DFT results

dried amorphous SiO2, with strained, exposed Si and 1.4 free OH per nm², Cl atom (in Cl3Zr; bonded to Zr; one of 3 alike) of reacted ZrCl4 (split into Cl3Zr (on O) and Cl (on Si)), coverage 0.69 per nm² by PBEsol ΔSCF on r2SCAN+rVV10 geometries (remark: not checked against measurements; one small patch, and a learned potential made the glass; the surface is metastable, as it has a lower form; other products may be lower) => ΔBE(Cl 2p3/2) vs. Cl bonded to Zr in ZrCl4(g) -0.80 eV
a-Al2O3 (7.2 OH/nm²), Cl atom (bonded to Ta; accepting an H bond from O; one of 4 alike) of intact adsorbed TaCl5, coverage 0.90 × 10¹⁴ cm⁻² by r2SCAN ΔSCF on r2SCAN+rVV10 geometries (remark: not checked against measurements; one small patch, and a learned potential made the glass; the surface is metastable, as it has a lower form; a bond of the surface opens) => Cl 2p3/2 binding energy shift vs. Ta-bonded Cl in gaseous TaCl5 (Cl–Ta bond length 2.27 Å) -2.98 eV, initial-state part of the Cl 2p3/2 shift (relative to Cl bonded to Ta in gaseous TaCl5, 2.27 Å from its heavy neighbour) -2.22 eV, final-state (screening) part of the Cl 2p3/2 shift (relative to Cl bonded to Ta in gaseous TaCl5, 2.27 Å from its heavy neighbour) -0.76 eV